DFT results

Q: What does r2SCAN give for β-cristobalite SiO2 [I-42d] (+1.5% biaxial strain in the (110) plane)?
A: The energy relative to the unstrained cell is 1.872 meV/atom and the mean in-plane stress, positive in tension is 1.321 GPa.

Q: What does PBEsol give for HgBeZn2S2Se2 [P2, monoclinic] ([001], [010] shear strain component = +3%)?
A: The energy relative to the unstrained cell is 2.279 meV/atom and the shear stress is 1.178 GPa.

Task: estimate the EAM (force field) result for TiPt$_{6}$Pd [P4/mmm] (biaxial ε$_{∥}$ = -1%, (001) plane).
Answer: energy relative to the unstrained cell 2.006 meV/atom and mean in-plane stress, positive in tension -2.081 GPa

Q: What does LDA give for Bi2O2Se [I4/mmm] (+2% biaxial strain in the (100) plane)?
A: The energy relative to the unstrained cell is 6.720 meV/atom and the mean in-plane stress, positive in tension is 2.885 GPa.

Q: What does rigid-ion Morse (force field) give for strontium orthogermanate (Sr$_{2}$GeO$_{4}$) [Ama2] (biaxial ε$_{∥}$ = -1%, (010) plane)?
A: The energy relative to the unstrained cell is 0.720 meV/atom and the mean in-plane stress, positive in tension is -0.654 GPa.

Q: What does r2SCAN give for double perovskite Sr2AlTaO6 [Fm-3m] (-2.4% uniaxial strain along [001])?
A: The energy relative to the unstrained cell is 6.091 meV/atom and the uniaxial stress, positive in tension is -7.146 GPa.

Task: estimate the HISS result for SbSO [I4/mmm] (+2% uniaxial strain parallel to [110]).
Answer: energy relative to the unstrained cell 4.552 meV/atom and uniaxial stress, positive in tension 4.216 GPa

Task: estimate the PET-OMAD-S (machine-learned potential) result for ramsdellite titanium(IV) oxide (biaxial ε$_{∥}$ = +2.4%, (100) plane).
Answer: energy relative to the unstrained cell 8.382 meV/atom and mean in-plane stress, positive in tension 4.765 GPa

Task: estimate the PET-OMat-S (machine-learned potential) result for wurtzite magnesium selenide [P6$_{3}$mc] (-4.5% equibiaxial strain in (10$\bar{1}$0), other strain components zero).
Answer: energy relative to the unstrained cell 36.12 meV/atom and mean in-plane stress, positive in tension -5.184 GPa

Q: What does PBEsol give for Na$_{2}$GeBr$_{2}$Cl$_{2}$ [Cmmm] (+3% strain along the [010] axis, no transverse cell relaxation)?
A: The energy relative to the unstrained cell is 2.303 meV/atom and the uniaxial stress, positive in tension is 0.888 GPa.

Task: estimate the LDA result for BiGaF$_{6}$ [R$\bar{3}$] (+1% equibiaxial strain in (11$\bar{2}$0), other strain components zero) (remark: doubtful: it relaxed to a cell whose proportions differ from the given one's by over 8%).
Answer: energy relative to the unstrained cell 0.749 meV/atom and mean in-plane stress, positive in tension 0.864 GPa

Q: What does r2SCAN+D3(BJ) give for aluminium monotelluride (AlTe) [R$\bar{3}$m] (biaxial ε$_{∥}$ = +0.75%, (0001) plane)?
A: The energy relative to the unstrained cell is 0.977 meV/atom and the mean in-plane stress, positive in tension is 0.658 GPa.

Q: What does MACE-MPA-0 (machine-learned potential) give for Rb$_{3}$RhH$_{6}$ [Fm$\bar{3}$m] (-2.4% uniaxial strain parallel to [110])?
A: The energy relative to the unstrained cell is 0.966 meV/atom and the uniaxial stress, positive in tension is -0.814 GPa.

Task: estimate the LDA result for tetragonal rutile tin(IV) oxide (+1.2% uniaxial strain parallel to [001]).
Answer: energy relative to the unstrained cell 1.570 meV/atom and uniaxial stress, positive in tension 3.673 GPa

Task: estimate the PBEsol result for AgInTe2 [I-42m] (-1% biaxial strain in the (110) plane).
Answer: energy relative to the unstrained cell 1.020 meV/atom and mean in-plane stress, positive in tension -0.510 GPa

Task: estimate the PBEsol result for AgLi$_{2}$LaP$_{2}$ [P$\bar{3}$m1] (+3% strain along the [0001] axis, no transverse cell relaxation).
Answer: energy relative to the unstrained cell 6.432 meV/atom and uniaxial stress, positive in tension 3.835 GPa

Q: What does PET-OMat-S (machine-learned potential) give for RuLaBa2O6 [R-3] (uniaxial strain ∥ [11-20]: -1%) (remark: not the ground state)?
A: The energy relative to the unstrained cell is -0.057 meV/atom and the uniaxial stress, positive in tension is -0.234 GPa.

Q: What does r2SCAN+rVV10 give for gamma-tungstia (-2% uniaxial strain parallel to [100])?
A: The energy relative to the unstrained cell is -0.767 meV/atom and the uniaxial stress, positive in tension is -3.231 GPa.

Task: estimate the LAK result for ordered Ge$_{0.25}$Si$_{0.75}$ [P3m1] (biaxial ε$_{∥}$ = -1.2%, (0001) plane).
Answer: energy relative to the unstrained cell 4.520 meV/atom and mean in-plane stress, positive in tension -2.892 GPa

Task: estimate the PET-OMat-S (machine-learned potential) result for kotulskite (palladium monotelluride) [P6$_{3}$/mmc] (+2.4% uniaxial strain parallel to [1$\bar{1}$00]).
Answer: energy relative to the unstrained cell 2.363 meV/atom and uniaxial stress, positive in tension 1.492 GPa

Task: estimate the LDA result for NaYIn$_{2}$Br$_{6}$ [R3] (sheared by +1.8% between the [0001] and [11$\bar{2}$0] axes).
Answer: energy relative to the unstrained cell 0.195 meV/atom and shear stress 0.113 GPa

Q: What does r2SCAN give for tetragonal yttrium orthoniobate [I4$_{1}$/a] (+1.5% strain along the [001] axis, no transverse cell relaxation)?
A: The energy relative to the unstrained cell is 1.827 meV/atom and the uniaxial stress, positive in tension is 3.112 GPa.

Q: What does OFR2 give for Rb$_{2}$In$_{2}$PbSn [P4mm] (sheared by +1.8% between the [001] and [110] axes)?
A: The energy relative to the unstrained cell is 0.411 meV/atom and the shear stress is 0.135 GPa.

Task: estimate the WC result for hexagonal zinc monosulfide (-4.5% strain along the [1$\bar{1}$00] axis, no transverse cell relaxation).
Answer: energy relative to the unstrained cell 16.61 meV/atom and uniaxial stress, positive in tension -6.060 GPa